Calculated properties

| compound | space group | functional | result |
|---|---|---|---|
| tetragonal Sr3AsBrCl2 | #123 | r2SCAN+rVV10 | B/G 1.56; longitudinal acoustic velocity 4.31 km s⁻¹; transverse acoustic velocity 2.54 km s⁻¹; mean sound speed 2.81 km s⁻¹; characteristic Debye temperature Θ 262 K; minimum lattice thermal conductivity κ_min 0.51 W m⁻¹ K⁻¹ |
| orthorhombic Sn2InMg6 | #71 | r2SCAN meta-GGA | cell volume per atom 22.9 Å³/atom |